Computed values

Y$_3$NbO$_7$ [P$\bar{1}$, no. 2], p-type conduction by HSE06+SOC → max. power factor/τ (T = 300 K) 9.3 ×10¹⁰ W/(m K² s), max. power factor/τ (T = 600 K) 13 ×10¹⁰ W/(m K² s), max. power factor/τ (T = 900 K) 15 ×10¹⁰ W/(m K² s)
AgCuGeSe$_3$ [Cc, no. 9], p-type conduction by r²SCAN+SOC (remark: The undoped crystal's own electrons and holes change the coefficient by 10 μV/K or more up to 10¹⁹ per cm³ at 300 K, up to 10²⁰ at 600 K and up to 10²⁰ at 900 K, and the second set's often at heavier doping and lower temperature too. Those values, of which some even have their sign reversed, hang on the gap, and on giving electrons and holes the same relaxation time. r2SCAN usually makes a gap too narrow. HSE06 gives these bands a gap of 0.41 eV) → max. power factor/τ (T = 300 K) 11 ×10¹⁰ W/(m K² s), max. power factor/τ (T = 600 K) 27 ×10¹⁰ W/(m K² s), max. power factor/τ (T = 900 K) 39 ×10¹⁰ W/(m K² s)
LaAgTiO$_4$ [P4/nmm, no. 129], p-type conduction by r²SCAN+SOC → max. power factor/τ (T = 300 K) 16 ×10¹⁰ W/(m K² s), max. power factor/τ (T = 600 K) 29 ×10¹⁰ W/(m K² s), max. power factor/τ (T = 900 K) 39 ×10¹⁰ W/(m K² s)
Cu$_2$BeSnTe$_4$ [I$\bar{4}$, no. 82], n-type carriers by HSE06+SOC → max. power factor/τ (T = 300 K) 6.4 ×10¹⁰ W/(m K² s), max. power factor/τ (T = 600 K) 17 ×10¹⁰ W/(m K² s), max. power factor/τ (T = 900 K) 31 ×10¹⁰ W/(m K² s)
WSb$_2$O$_6$ [P$\bar{1}$, no. 2], p-type conduction by r²SCAN+SOC → max. power factor/τ (T = 300 K) 12 ×10¹⁰ W/(m K² s), max. power factor/τ (T = 600 K) 23 ×10¹⁰ W/(m K² s), max. power factor/τ (T = 900 K) 25 ×10¹⁰ W/(m K² s)
Ba$_2$Mg$_3$F$_{10}$ [C2/m, no. 12], n-type carriers by HSE06+SOC → max. power factor/τ (T = 300 K) 3.0 ×10¹⁰ W/(m K² s), max. power factor/τ (T = 600 K) 8.1 ×10¹⁰ W/(m K² s), max. power factor/τ (T = 900 K) 15 ×10¹⁰ W/(m K² s)
LiBr·H$_2$O [Cmcm, no. 63], p-type conduction by r²SCAN+SOC → max. power factor/τ (T = 300 K) 27 ×10¹⁰ W/(m K² s), max. power factor/τ (T = 600 K) 52 ×10¹⁰ W/(m K² s), max. power factor/τ (T = 900 K) 62 ×10¹⁰ W/(m K² s)
MgCdTe2 [P3m1], holes by r²SCAN+SOC → max. power factor/τ (T = 300 K) 5.8 ×10¹⁰ W/(m K² s), max. power factor/τ (T = 600 K) 16 ×10¹⁰ W/(m K² s), max. power factor/τ (T = 900 K) 27 ×10¹⁰ W/(m K² s)
beta-Si$_3$N$_4$, n-type carriers by r²SCAN+SOC → peak τ-scaled power factor σS²/τ at 300 K under the constraint abs(S) ≥ 100 μV K⁻¹ 5.7 ×10¹⁰ W/(m K² s)
Ca$_6$Ge$_2$NF [Fm$\bar{3}$m, no. 225], p-type conduction by HSE06+SOC → max. power factor/τ (T = 300 K) 6.8 ×10¹⁰ W/(m K² s), max. power factor/τ (T = 600 K) 24 ×10¹⁰ W/(m K² s), max. power factor/τ (T = 900 K) 48 ×10¹⁰ W/(m K² s)
orthorhombic perovskite SrZrO$_3$ [Pnma, no. 62], n-type carriers by HSE06+SOC → peak τ-scaled power factor σS²/τ at 300 K under the constraint abs(S) ≥ 100 μV K⁻¹ 12 ×10¹⁰ W/(m K² s)
Y$_4$N$_2$Te$_2$Se [C2/m, no. 12], p-type conduction by HSE06+SOC → max. power factor/τ (T = 300 K) 11 ×10¹⁰ W/(m K² s), max. power factor/τ (T = 600 K) 26 ×10¹⁰ W/(m K² s), max. power factor/τ (T = 900 K) 38 ×10¹⁰ W/(m K² s)
BaB2Se6 [Cmce], holes by HSE06+SOC → max. power factor/τ (T = 300 K) 4.2 ×10¹⁰ W/(m K² s), max. power factor/τ (T = 600 K) 12 ×10¹⁰ W/(m K² s), max. power factor/τ (T = 900 K) 17 ×10¹⁰ W/(m K² s)
Hf$_2$Pt$_2$InSb [I$\bar{4}$2d, no. 122], n-type carriers by r²SCAN+SOC (remark: The undoped crystal's own electrons and holes change the coefficient by 10 μV/K or more up to 10¹⁸ per cm³ at 900 K, and the second set's often at heavier doping and lower temperature too. Those values hang on the gap, and on giving electrons and holes the same relaxation time. HSE06 gives these bands a gap of 1.10 eV) → max. power factor/τ (T = 300 K) 13 ×10¹⁰ W/(m K² s), max. power factor/τ (T = 600 K) 31 ×10¹⁰ W/(m K² s), max. power factor/τ (T = 900 K) 51 ×10¹⁰ W/(m K² s)
Mg$_2$SeS [P$\bar{4}$m2, no. 115], p-type conduction by HSE06+SOC → max. power factor/τ (T = 300 K) 31 ×10¹⁰ W/(m K² s), max. power factor/τ (T = 600 K) 64 ×10¹⁰ W/(m K² s), max. power factor/τ (T = 900 K) 82 ×10¹⁰ W/(m K² s)
BaHgS$_2$ [Pmc2$_1$, no. 26], p-type conduction by HSE06+SOC → peak τ-scaled power factor σS²/τ at 300 K under the constraint abs(S) ≥ 100 μV K⁻¹ 5.2 ×10¹⁰ W/(m K² s)